First-principles data

TiF4 on the Si-terminated C49-TiSi2(021) surface (a < c < b) was studied in rev-vdW-DF2 (remark: this method missed its lab check), where its adsorption energy E_ads (negative = bound) equals -0.27 eV and its ΔEf (vs. Ti(s), HF(g), H2(g)) equals -5.97 eV. N_O in amorphous In-Zn oxide (In:Zn = 2:1) (O site with bond lengths of 2.07, 2.10 Å (O–Zn) and 2.17, 2.32 Å (O–In) before defect formation, εF at the CBM, μ = ½E(N2) and ½E(O2)) was studied in HISS (remark: a learned potential made the glass; not checked against measurements, and a related check on crystals missed; one site in one model), where its energy required to form the defect in charge state +1 equals 5.60 eV and its energy required to form the defect in charge state -1 equals 4.21 eV. the reaction MoF6* → MoF5* + F* on Si-terminated Mo3Si(110) was studied in r²SCAN+rVV10//rev-vdW-DF2 (remark: the same calculation in rev-vdW-DF2 missed its lab check; the barrier may be too low, as DFT didn't follow the whole path), where its intrinsic activation energy of the surface step, from the adsorbed reactant equals 0.92 eV and its transition-state energy referenced to the vapor-phase reactant equals -1.67 eV. the gas-phase reaction Al(acac)Cl2 → Al(CH3C(O)CHC(CH2)O)Cl + HCl (acac: acetylacetonate) was studied in CCSD(T)//PBE0-D3(BJ) (remark: not checked against measurements), where its enthalpy of reaction at 298 K equals 281.2 kJ mol⁻¹. Within HSE06 (partly with r²SCAN force constants) + T-matrix and Boltzmann transport, vanadium at the Al position in zincblende AlAs (space group F-43m) (neutral defect with 2 unpaired electrons) (remark: the same calculation in r2SCAN missed its lab check; leaves out scattering by the defect's spin or reorientation) is found to have a defect concentration nd that lowers κL by 10% at 300 K of 9.9e+18 cm^-3 and a defect concentration nd that lowers κL by 50% at 300 K of 1.4e+20 cm^-3. Within r²SCAN, Ir on Cu's site in amorphous Cu50Zr50 (mean over sites) (remark: not checked against measurements; a learned potential made the glass; sites were chosen for an easy hop of the host's atom) is found to have a defect-pair binding energy with a neighbouring V_Cu (positive: attractive, negative: repulsive) of 0.20 eV and an Em into a neighbouring V_Cu of 1.11 eV. The reaction Al(hfac)3* → Al vacancy + Al(hfac)3(g) at a top Al atom (originally bonded to 3 O and 3 F) on fluorinated α-Al2O3(0001), with 15.3 F per nm² (1.37 nm² cell) was studied in HSE06-D3(BJ)//r²SCAN+rVV10 (remark: not checked against measurements), where its energy to desorb the etch product equals 0.98 eV. Within LDA, polar Pca2₁ HfO2 containing Sr on 3.12% of cation sites together with compensating O-site vacancies on 1.56% of O sites (stress-free, Hf31SrO63 SQS supercell, one configuration) (remark: not checked against measurements) is found to have a Hill bulk modulus, BH of 226 GPa and a polycrystalline shear modulus in the Hill approximation of 112 GPa.